Simulation summary

an O vacancy near the interface of amorphous SiO2 on amorphous InGaZnO4 (model 2), 1.2 Å into the amorphous InGaZnO4 from interface 1; HISS (remark: one site in one model; shallow levels aren't counted; the defect moves or rebonds away from this site; a lower structure may be missing); Fermi-level-independent charge state in the band gap of amorphous InGaZnO₄: 2 e